{"formula": "beta-Si3N4", "sg": "P63/m", "case": "Mg substituting for Si (Mg(Si)), in the q = -2 charge state", "xc": "r2SCAN", "mean QTAIM charge q(N) of 4 atoms 1.9 Å from the centre of the defect [e]": -2.29, "mean QTAIM charge q(Si) of 2 atoms 2.9 Å from the centre of the defect [e]": 3.09, "mean QTAIM charge q(Si) of 3 atoms 3.0 Å from the centre of the defect [e]": 3.08, "net Bader charge of one nitrogen atom located 3.0 Å from the centre of the defect [e]": -2.32, "mean QTAIM charge q(Si) of 3 atoms 3.1 Å from the centre of the defect [e]": 3.08, "net Bader charge of one nitrogen atom located 3.3 Å from the centre of the defect [e]": -2.32}